DFT results

Crystal	Symmetry	Functional	Calculated Eg [eV]
monoclinic IrCu₄Al₅	C2/m, #12	HISS	0.00